Calculated properties

Formula & Symmetry & Case & Functional & Remark & Result \\
\hline
β-Si$_3$N$_4$(0001) with Cl and NH coverages of 6.0 and 6.0 nm⁻² & - & etch step (*N)2(*NH)SiCl + HF(g) + H2O(g) → (*N)2(*NH)SiF + HCl(g) + H2O(g) (HF replacing Cl, with H2O as the proton's relay), 1.50 nm² surface cell & r2SCAN+rVV10 & one edge is a state of the slab's back & lowest unoccupied eigenvalue of the reacted slab, referenced to the vacuum level, with no gas-phase products present -1.82 eV \\
aqueous-phase Si–C scission by HF in the SiF$_3$-CH(SiH$_3$)$_2$ cluster model of SiC or SiCO & - & 3 added explicit waters, c(etchant) = 1 mol/L, along the associative path & DLPNO-CCSD(T)/CBS//B3LYP-D4 plus ωB97M-V/SMD solvation & this method missed its lab check & Gibbs free energy of the product complex relative to the separated reactants at 25 °C -65.3 kJ/mol \\
corundum (Al$_2$O$_3$) & - & $\mathrm{Ca_{Al}}$-$\mathrm{Ca_{Al}}$ complex, charge -1, spin 1/2, about C1 symmetry, nucleus: O with 4 Al at 1.85 to 1.97 Å, 4.96 Å from the atom with the most spin & HSE & - & smallest-magnitude principal value of the ¹⁷O hyperfine tensor 0.03 MHz; ¹⁷O HFC principal value A$_{ii}$ (second largest in magnitude) 0.07 MHz; ¹⁷O HFC principal value A$_{ii}$ (greatest in magnitude) -9.05 MHz; core-polarisation term of the isotropic ¹⁷O HFCC 2.34 MHz \\
hydroxylated monoclinic ZrO2(-111), with 4.5 bridging OH per nm² & - & O atom (bonded to C, and to Zr of the surface) of intact adsorbed CoCp(CO)2, coverage 0.75 per nm² & r2SCAN ΔSCF on r2SCAN+rVV10 geometries & its lab check passed, but had no case like this & initial-state O 1s chemical shift referenced to the substrate signal 3.14 eV \\
gas-phase dissociative ionization e⁻ + IrCp(OH2) → Ir(OH2)⁺ + Cp + 2 e⁻ & - & - & CCSD(T)//ωB97X-D3(BJ) & not checked against measurements; a large triples correction; includes a large, rough spin-orbit shift; a ground state's spin is unsure & E$_{th}$ (thermochemical, 0 K) 10.91 eV \\
H interstitial defect near the HfO$_2$–GaN(0001) interface & - & 1.3 Å from interface 1 into the amorphous HfO$_2$, Ga-polar (0001) GaN/HfO$_2$, 1 O neighbours in charge state +1, 2 Hf in charge state -1, Fermi level at the valence-band maximum of GaN, referenced to H$_2$ molecules & HSE & one site in one model; not checked against measurements & defect formation energy in charge state +1 -2.93 eV \\
the reaction (CH3)2NNH2* → N(CH3)2* + NH2* on Rh(111) precovered with 1.9 acac per nm² & - & 1.57 nm² cell, acac: acetylacetonate & RPBE//rev-vdW-DF2 & - & transition-state energy relative to the adsorbed reactant 0.55 eV \\
bare Pt(111) surface & - & O atom (bonded to O, and to 2 Pt of the surface) of intact adsorbed O2, at a coverage of 0.94/nm² & PBEsol ΔSCF on r2SCAN+rVV10 geometries & not checked against measurements & XPS chemical shift of O 1s vs. O bonded to 2 H in H$_2$O(g) (adsorbate-free surface work function added) -2.41 eV \\
Pca2₁ Hf$_{0.5}$Zr$_{0.5}$O$_2$ with 3.12% Sr on cation sites, compensated by vacancies on 1.56% of O sites & - & film orientation (111), biaxial strain -2%, one Zr$_{16}$Hf$_{15}$SrO$_{63}$ SQS, switching path: uniform, via tetragonal & DFT-LDA & the same calculation in r2SCAN+rVV10 missed its lab check; the tetragonal structure is distorted; real films switch at far lower fields & intrinsic switching field from the maximum slope of the energy path, forward 9.9 MV/cm; E$_c$,int from the path's maximum slope, backward direction 8.7 MV/cm \\
amorphous In-Zn oxide (In:Zn = 2:1) & - & O atom (bonded to 2 In and 2 Zn; 3.30 Å from the defect) at an O vacancy (charge 0; the missing O was bonded to 3 In; nearest metals In at 1.3 Å, In at 1.7 Å, In at 3.4 Å, Zn at 3.5 Å and In at 3.5 Å) & r²SCAN & such values missed their lab check; a learned potential made the glass; the structure isn't a minimum in HSE06; it may ionize in a larger cell; includes a lasting rearrangement of the glass & ¹⁷O NMR quadrupolar coupling parameter C_Q -2.33 MHz; asymmetry parameter η of the electric field gradient tensor 0.16 \\
α-quartz GeO$_2$ & P3$_1$21, trigonal & $\mathrm{V_{Ge}}$, M$_{tot}$ = 0 μ_B at q = -2, M$_{tot}$ = 1 μ_B at q = -3, metastable state at q = -2 & r²SCAN & a lower electronic state was found; one charge is never the lowest (negative U); an unsure charge correction; such values missed their lab check & Franck–Condon relaxation energy in charge state -2 after a vertical transition from charge state -3 3.22 eV \\
elementary step SiH$_3$Cl* → SiH$_2$Cl* + H* on the F-precovered (15.2 per nm²) Si-terminated RhSi(011) surface of MnP type, axes b < a < c & - & surface cell area 1.58 nm² & rev-vdW-DF2 & this method missed its lab check on clean surfaces' barriers; the surface itself rearranges; the layer rearranges into a lower form than its reference; an adsorbed state may be short-lived; the layer has a lower arrangement that the search missed; counts from the reactant's rearranged layer; the top may be too high, as its layer is in a higher form than the reactant's; may include a further rebuilding of the surface; the layer is metastable; a lower path, on which other bonds change too, may exist; only an estimate, as no saddle converged; a reactant or product has no intact minimum & transition-state energy relative to the adsorbed reactant 1.88 eV \\